Simulation summary

Calculations on MgZrNi$_2$ in Fm$\bar{3}$m with DFT (PBEsol) yield a ρ(300 K) of 17.5 μΩ·cm.
With GW (G₀W₀@r²SCAN), we obtain for In$_4$AlAs$_4$Sb in R3m (remark: doubtful: the result may have an error that comes from the set-up or the analysis) a computed lowest direct band-gap energy E$_{dir}$ of 0.520 eV.
Calculations on AlWN$_3$ in P2$_1$/m with DD-RSH-CAM yield a computed E$_{gap}$ of 2.91 eV.
With r²SCAN+SOC, we obtain for La$_3$Y$_3$Zn$_3$AlTl$_2$ in Imm2 a ΔH$_f$ of -0.43 eV atom⁻¹.
Calculations on Ta$_2$VMnCo$_2$ in C2/m with r2SCAN meta-GGA (remark: doubtful) yield a mean bond length between the Mn site and its 12 nearest neighbours of 2.632 Å.
Calculations on Cs2PtS2 in Immm with r2SCAN meta-GGA yield a cell volume per atom of 29.2 Å3/atom.
With r2SCAN meta-GGA, we obtain for AuSbSn in F$\bar{4}$3m a Poisson's ratio (Hill) of 0.453, an isotropic aggregate V$_P$ of 3.007 km/s, a polycrystalline shear wave velocity of 0.879 km/s and an elastic-constant Debye temperature T$_D$ of 100.6 K.
Calculations on Li2O in P42/mnm with HSE06 hybrid DFT yield a computed lowest direct band-gap energy E$_{dir}$ of 5.190 eV.
Calculations on LaScNi$_2$Sn$_2$ in P$\bar{3}$m1 with HSE06 hybrid DFT yield an incompressibility of 92 GPa.
With DFT-LDA, we obtain for Mg4SeTe3 in I-42m (+1.6% biaxial strain in the (001) plane) a computed lowest direct band-gap energy E$_{dir}$ of 2.118 eV.
Calculations on TaPdZn2 in P4/mmm with DFT (PBEsol) yield an incompressibility of 169 GPa.
Calculations on MoAu$_5$ in P2/m with HSE06 hybrid DFT yield a N(E) within ~0.4 eV of E$_F$ of 0.331 states/eV per atom, a spin polarization near E$_F$ of -7.27 % and a maximum site-projected spin moment of 2.980 Bohr magnetons.
With GW (G₀W₀@PBE), we obtain for GaAl$_2$PAs$_2$ in I$\bar{4}$m2 a computed E$_{gap}$ of 1.97 eV.
With PET-OMat-S+D3(BJ) (machine-learned potential), we obtain for In$_3$AsSb$_2$ in Pmm2 a ΔH$_f$ of -0.07 eV atom⁻¹.
Calculations on GdCuO2 in P63/mmc with MACE-MPA-0 (machine-learned potential) yield a min. optical phonon freq. at Γ (imag. as negative) of 32.35 cm^-1.
Calculations on BaCu$_2$AlS$_4$ in I$\bar{4}$2m with DFT (PBEsol) (remark: doubtful) yield a ρ$_{ab}$ (phonon-limited, 300 K) of 107.3 μΩ·cm, a phonon-limited electrical resistivity ρ$_c$ at 300 K of 244.0 μΩ·cm, a λ$_{ep}$ of 0.672 and a mean free path of electrons at 300 K of 2.781 nm.
With PET-OMAD-S (machine-learned potential), we obtain for Pt$_2$AuCu in P4mm a min. optical phonon freq. at Γ (imag. as negative) of 67.18 cm^-1.
With DFT (PBEsol), we obtain for InGaS$_2$Te in Cc an incompressibility of 21 GPa.
Calculations on NaLiSe in P4/nmm with PET-OMat-S (machine-learned potential) yield a cell volume per atom of 20.4 Å3/atom.
Calculations on Zr$_2$VAl$_3$ in R$\bar{3}$m with HSE06 hybrid DFT yield a C13 of 56.91 GPa, a C33 of 239.8 GPa, a C44 of 104.9 GPa, a maximum site-projected spin moment of 2.015 Bohr magnetons, a Poisson's ratio (Hill) of 0.173 and an isotropic aggregate V$_P$ of 7.075 km/s.
With r2SCAN meta-GGA, we obtain for LaSeF in P6$_3$mc an electron effective mass of 1.59 m_e.
Calculations on TaVN2 in Pmma with DFT (PBEsol) yield a min. optical phonon freq. at Γ (imag. as negative) of 123.9 cm^-1, a λ$_{ep}$ of 0.375 and a mean free path of electrons at 300 K of 7.288 nm.
With DFT-LDA, we obtain for Ti$_3$GaAl$_2$ in Cmmm a ΔH$_f$ of -0.47 eV atom⁻¹.
With mBEEF, we obtain for SrMgAl$_4$ in P6/mmm (uniaxially strained by +2% along [11$\bar{2}$0]) (remark: doubtful: the k-mesh, or the interpolation on it, may be too coarse) an E$_{strained}$ − E$_{unstrained}$ of 0.649 meV/atom and a longitudinal stress in uniaxial tension (+) or compression (−) of 1.096 GPa.